{"formula": "stannite-type SnHgCu₂S₄", "case": "Mg-for-Cu substitution (Mg_Cu), substitution level 1/8", "xc": "HSE06 hybrid DFT", "remark": "doubtful: it includes the strain energy of another functional's geometry", "substitution energy [eV]": -1.0}
{"formula": "ordered Sn₀.₈₇₅Ge₀.₁₂₅O", "sg": "P4mm", "case": "Pb-for-Sn substitution (Pb_Sn) (site 3 of 5), substitution level 1/14", "xc": "DFT-LDA", "remark": "doubtful: it includes the strain energy of another functional's geometry", "substitution energy [eV]": 0.4}
{"formula": "Y4AuAl3", "sg": "P4/mmm", "case": "(110) surface, 10.1 Å film", "xc": "DFT (PBEsol)", "density of states within about 0.2 eV of the Fermi level [states/eV per atom]": 0.696}
{"formula": "Hf2ZrSiC4", "sg": "P3m1", "case": "(11-20) surface, 8.7 Å film", "xc": "r2SCAN meta-GGA", "ionization potential [eV]": 3.6}
{"formula": "GaCaLiN₂ (010)", "sg": "P2₁/c", "case": "d_slab = 10.3 Å", "xc": "r2SCAN meta-GGA", "surface energy [J/m²]": 1.4}
{"formula": "PtTe", "sg": "R3̄m", "case": "Ca-for-Pt substitution (Ca_Pt), doped with 12.5% calcium", "xc": "HSE06 hybrid DFT", "density of states within about 0.4 eV of the Fermi level [states/eV per atom]": 0.398}
{"formula": "CaZnAs", "sg": "C2/m", "case": "(010) surface, 6.3 Å film", "xc": "HSE12s", "calculated smallest direct gap [eV]": 0.847}
{"formula": "In₂B₂As₃Sb", "sg": "Cm", "xc": "EV93", "density of states within about 0.2 eV of the Fermi level [states/eV per atom]": 0.111}
{"formula": "VNb₂Ta₃C₆ (010)", "sg": "C2/m", "case": "d_slab = 14.0 Å", "xc": "r2SCAN+SOC", "work function [eV]": 3.8}
{"formula": "Pd₃NbZr₄", "case": "film, in (110) orientation,, t ≈ 7 Å, outermost Pd atoms replaced with Ag", "xc": "DFT (PBEsol)", "density of states within about 0.2 eV of the Fermi level [states/eV per atom]": 1.258}
{"formula": "Ag₂BaSiSe₂Te₂ (110)", "sg": "Fmm2", "case": "d_slab = 3.6 Å", "xc": "DFT (PBEsol)", "electron affinity [eV]": 3.6}
{"formula": "montebrasite (LiHAlPO₅)", "case": "Si-for-Al substitution (Si_Al) (site 1 of 2), substitution level 1/4", "xc": "r2SCAN meta-GGA", "net spin moment of the cell [μB]": 1, "largest spin moment on one atom [μB]": 0.339}
{"formula": "W₃Nb₁₃", "sg": "Amm2", "case": "neutral Nb vacancy (V_Nb) (site 6 of 7), 32-atom supercell", "xc": "DFT (PBEsol)", "density of states within about 0.4 eV of the Fermi level [states/eV per atom]": 1.102}
{"formula": "MgPbF6", "sg": "R-3", "case": "In substituting for Pb, 1 in 4", "xc": "AM05", "remark": "doubtful: it includes the strain energy of another functional's geometry", "substitution energy [eV]": 0.9}
{"formula": "MnRh2In", "sg": "Fm-3m", "case": "Pb substituting for In, 1 in 8", "xc": "r2SCAN+rVV10", "remark": "not the ground state; doubtful", "net spin moment of the cell [μB]": 37.06}
{"formula": "Ga₂Ge₂O₇", "sg": "P2₁/c", "xc": "DFT (PBEsol)", "volume [Å³ per atom]": 12}
{"formula": "Ni₂PdPtFe₂", "sg": "P4/mmm", "xc": "r2SCAN meta-GGA", "lattice constant a [Å]": 2.661, "lattice constant c [Å]": 10.79, "density [g/cm³]": 11.54, "mean distance to the nearest neighbour [Å]": 2.546, "shortest distance between two atoms [Å]": 2.493}
{"formula": "Nb₃Sb₂Te₅", "sg": "I4̄3m", "case": "S-for-Te substitution (S_Te) (4-fold site), substitution level 1/20", "xc": "N12", "remark": "doubtful: it includes the strain energy of another functional's geometry", "substitution energy [eV]": 0.2}
{"formula": "RbCo2Se2", "sg": "I4/mmm", "case": "(101) surface, 3.7 Å film", "xc": "HISS", "remark": "doubtful: this k-mesh is coarse for a metal", "work function [eV]": 4.3}
{"formula": "InCdTiCl6", "sg": "P312", "case": "neutral Cl vacancy, 27-atom cell, from the pure elements", "xc": "r2SCAN meta-GGA", "formation energy [eV]": 3.0}
{"formula": "SnC₇", "sg": "P4̄3m", "xc": "HISS", "remark": "doubtful: it includes the strain energy of another functional's geometry", "energy of mixing from Sn and C in the Fd-3m structure [meV/atom]": 1453}
{"formula": "SnMn₄Sb₃", "sg": "P6̄m2", "case": "Pb-for-Sn substitution (Pb_Sn), substitution level 1/4", "xc": "r2SCAN meta-GGA", "density of states within about 0.4 eV of the Fermi level [states/eV per atom]": 0.405, "spin polarisation near the Fermi level [%]": 10.41, "net spin moment of the cell [μB]": 57.88, "largest spin moment on one atom [μB]": 3.959}
{"formula": "platinum monoboride (100)", "sg": "I4/mmm", "case": "d_slab = 7.6 Å", "xc": "DFT-LDA", "remark": "doubtful: it includes the strain energy of another functional's geometry", "surface energy [J/m²]": 2.5}
{"formula": "ZnWO4", "sg": "P2/c", "case": "Fe substituting for Zn, 1 in 4", "xc": "MS0", "remark": "doubtful: it includes the strain energy of another functional's geometry", "substitution energy [eV]": 0.3}
{"formula": "MoV (110)", "sg": "Fd3̄m", "case": "d_slab = 8.6 Å", "xc": "HSE06 hybrid DFT", "calculated band gap [eV]": 0.0}
{"formula": "Mo₂TiWSe₈", "sg": "Cm", "case": "S-for-Se substitution (S_Se) (site 4 of 8), substitution level 1/16", "xc": "r2SCAN+D3(BJ)-ATM", "density of states within about 0.4 eV of the Fermi level [states/eV per atom]": 0.328}
{"formula": "NiPt3Si4Ge4", "sg": "P4/mmm", "xc": "HSE06 hybrid DFT", "remark": "doubtful: it includes the strain energy of another functional's geometry", "energy of mixing from NiSiGe and PtSiGe in the P4/mmm structure [meV/atom]": 13.74}
{"formula": "SnY₄Te₄ (010)", "sg": "C2/m", "case": "d_slab = 8.6 Å", "xc": "PET-MAD-S 1.6 (machine-learned potential)", "surface energy [J/m²]": 0.8}
{"formula": "Ga₂CuAgTe₂Se₂", "sg": "C2", "xc": "HSE06 hybrid DFT", "elastic Debye temperature [K]": 223.9}
{"formula": "Ru₂Mo₂CN", "sg": "Pm", "case": "neutral N antisite on the Ru site (N_Ru) (next to 2 C and 1 N), 36-atom supercell", "xc": "DFT (PBEsol)", "remark": "doubtful: it relaxed to a cell whose proportions differ from the given one's by over 8%", "density of states within about 0.4 eV of the Fermi level [states/eV per atom]": 0.626}
{"formula": "Pt3Ag5", "sg": "R-3m", "xc": "r2SCAN meta-GGA", "density of states within about 0.4 eV of the Fermi level [states/eV per atom]": 0.377}
{"formula": "ZnSnS₂", "sg": "Cm", "case": "ultrathin sheet, 1-layer-thick film", "xc": "DFT-LDA", "remark": "doubtful", "ionization potential [eV]": 6.1}